Q: What does r²SCAN+D3(BJ) give for C4H8N10O8 (P-1, triclinic) ((010) plane strained biaxially by +0.8%) (remark: doubtful)?
A: The average electron effective mass is 4.37 m_0.

Task: estimate the DFT-HSE06 result for Fr4MgP2 (R-3m).
Answer: average electron effective mass 0.21 m_0

Q: What does rev-vdW-DF2 give for ZrSnS2Se2 (P3m1, trigonal) ((0001)-plane biaxial strain: +2.4%, cell clamped out of plane)?
A: The average electron effective mass is 0.46 m_0.

Task: estimate the DFT-r2SCAN result for C6H7NTe3 (P21/m, monoclinic).
Answer: average electron effective mass 1.84 m_0

Q: What does DFT-HSE06 give for BaCF (C2/m)?
A: The average electron effective mass is 0.86 m_0.

Q: What does DFT-r2SCAN give for CTe2 (P42/mnm, tetragonal) (external pressure of 0.5 GPa)?
A: The average electron effective mass is 0.57 m_0.

Task: estimate the DFT-r2SCAN result for Na3AuTe2 (I4132) (+1.2% uniaxial strain along [111]).
Answer: average electron effective mass 0.27 m_0

Q: What does revTPSS give for RbNiO6I (P312, trigonal) (remark: doubtful)?
A: The average electron effective mass is 3.17 m_0.

Q: What does SG4 give for KBa2BiO5 (Immm, orthorhombic)?
A: The average electron effective mass is 0.75 m_0.

Q: What does vdW-DF2 give for ScBiS3 (R3c) (+2% biaxial strain in the (0001) plane, other dimensions held) (remark: doubtful)?
A: The average electron effective mass is 1.14 m_0.

Q: What does N12-SX give for K2Al2S3Te (C2, monoclinic) (at the lattice parameters of Ag2Al2S3Te)?
A: The average electron effective mass is 0.53 m_0.

Task: estimate the WC result for Li4BaAs2 (R-3m).
Answer: average electron effective mass 0.41 m_0

Q: What does MS0 give for GeClF3 (Cmc21, orthorhombic) (external pressure of 3 GPa)?
A: The average electron effective mass is 0.61 m_0.

Q: What does DFT-PBEsol give for SrLa2SnO6 (R3, rhombohedral) ((0001) plane strained biaxially by +2%)?
A: The average electron effective mass is 0.54 m_0.

Q: What does DFT-HSE06 give for BaTa2Se2S4 (Cm, monoclinic) (external pressure of 2 GPa)?
A: The average electron effective mass is 1.10 m_0.

Q: What does rVV10 give for C4Cl3CoO4Si (R3) (at 4.5 GPa)?
A: The average electron effective mass is 2.92 m_0.

Task: estimate the DFT (LDA) result for Sc2Si4O11 (P-1, triclinic) (-0.8% [100] uniaxial strain).
Answer: average electron effective mass 1.84 m_0

Q: What does rev-vdW-DF2 give for WS2 (P-6m2)?
A: The average electron effective mass is 0.63 m_0.

Q: What does SCAN give for LaYAl2O6 (P4/mmm, tetragonal)?
A: The average electron effective mass is 0.51 m_0.

Q: What does DFT-r2SCAN give for KCN5O2 (Cc) (-1.5% biaxial strain in the (001) plane) (remark: doubtful)?
A: The average electron effective mass is 5.26 m_0.

Task: estimate the AM05 result for RbNa2Au3BiAs (R3m, rhombohedral) (remark: doubtful).
Answer: average electron effective mass 0.16 m_0

Task: estimate the LMBJ result for CaAl2Te4 (I422, tetragonal) ((110)-plane biaxial strain: +3%, cell clamped out of plane).
Answer: average electron effective mass 0.35 m_0

Q: What does r²SCAN+D3(BJ) give for Cs4Rb4ZnHgBi4 (C2/m, monoclinic)?
A: The average electron effective mass is 0.25 m_0.

Q: What does DFT-HSE06 give for MgBe3Se4 (P-43m, cubic) ((001) plane strained biaxially by -3%)?
A: The average electron effective mass is 0.40 m_0.

Task: estimate the HISS result for In2Al3AsP4 (R3m, rhombohedral).
Answer: average electron effective mass 0.33 m_0

Task: estimate the optB88-vdW result for CdZn4SeTe4 (Cm, monoclinic) (remark: doubtful: the gap is so narrow that the bands may be inverted).
Answer: average electron effective mass 0.07 m_0

Q: What does SCAN+rVV10 give for C22H32S4 (P-1, triclinic)?
A: The average electron effective mass is 2.35 m_0.

Task: estimate the DFT-PBEsol result for Ga4B3N6P (R3m, rhombohedral) (remark: doubtful).
Answer: average electron effective mass 0.57 m_0

Task: estimate the DFT (LDA) result for hexagonal ZnTiO3 (-0.5% [0001] uniaxial strain).
Answer: average electron effective mass 3.19 m_0

Task: estimate the rev-vdW-DF2 result for InGaO3 (Cmc21, orthorhombic) ((010)-plane biaxial strain: +2%, cell clamped out of plane).
Answer: average electron effective mass 0.20 m_0

Q: What does DFT-PBEsol give for Cs3K3H4F2 (C2, monoclinic) (remark: doubtful)?
A: The average electron effective mass is 0.81 m_0.

Q: What does DFT (LDA) give for CaGaSbS (R3m, rhombohedral)?
A: The average electron effective mass is 0.05 m_0.